Calculated properties

| Compound | Symmetry | Case | Method | Density of states within about 0.2 eV of the Fermi level [states/eV per atom] |
|---|---|---|---|---|
| tetragonal ordered YGa0.2Al0.8 | P4/mmm | (110) surface plane, d_slab = 10.1 Å | r2SCAN+SOC | 0.553 |
| tetragonal Hf3Ru2Ir | P4/mmm | - | hybrid DFT (HSE06) | 0.354 |